Computed values

When As on Ga's site next to Si on Ga's site in zinc-blende GaAs (space group F-43m) (charge +1, Cs symmetry) is calculated with HSE06 at r2SCAN's lattice (remark: the cell may be too small), the average Si–As bond length (4 bonds of the defect Si, 64-site supercell, single k-point) is 2.365 Å. We ran PBEsol at r2SCAN's lattice on a Si<sub>In</sub>-Zn<sub>Ga</sub> pair in CuAu-I ordered In<sub>0.5</sub>Ga<sub>0.5</sub>As (space group #115) (ordered alloy with In and Ga on alternating (001) layers, whereas the actual alloy is largely random, charge 0, local symmetry C1) and found that its average Si–As bond length (4 bonds of the defect Si, 64-site supercell, single k-point) is 2.424 Å.